DFT results

Ba2MgB2O6 (R-3m)
functional: PBEsol
formation energy: -2.85 eV per atom

orthorhombic Ag-Zn-Al compound AgZn2Al (#59)
functional: PBEsol
formation energy: -0.03 eV per atom

tetragonal beryllium cadmium mercury sulfide Be2CdHgS4 (#82)
functional: r2SCAN
formation energy: -0.85 eV per atom

tetragonal ruthenium palladium nickel germanide RuPd2NiGe2 (#115)
functional: r2SCAN
formation energy: -0.29 eV per atom

Ag2SnSb2 (R-3m)
functional: PBEsol
formation energy: 0.11 eV per atom

orthorhombic zirconium vanadium nitride Zr2VN3 (#71)
functional: PBEsol
formation energy: -1.59 eV per atom

hexagonal Zr3NiAgCuAl3 (#174)
functional: SCAN
remark: doubtful: it includes the strain energy of another functional's geometry
formation energy: -0.57 eV per atom

monoclinic niobium molybdenum germanide NbMoGe4 (#12)
functional: HSE06
formation energy: -0.25 eV per atom

orthorhombic indium gallium aluminum antimonide In2Ga2AlSb5 (#44)
functional: r2SCAN
formation energy: -0.23 eV per atom

half-Heusler ScRhTe
functional: vdW-DF3-opt1
formation energy: -1.09 eV per atom

monoclinic CsRbH4As2 (#6)
functional: HSE06
remark: doubtful: it includes the strain energy of another functional's geometry
formation energy: -0.27 eV per atom

MoHfFeAl (P4mm)
functional: SevenNet-0 (machine-learned potential)
formation energy: -0.29 eV per atom

tetragonal lithium zinc chloride (#111)
functional: vdW-DF-cx
formation energy: -1.66 eV per atom

tetragonal Rb2HgGeSe4 (#121)
functional: AM05
formation energy: -0.80 eV per atom

tetragonal Rb2MgSiSe4 (#121)
functional: MACE-MPA-0 (machine-learned potential)
formation energy: -1.02 eV per atom

trigonal TlGeSbI6 (#149)
functional: PET-OMat-S (machine-learned potential)
formation energy: -0.55 eV per atom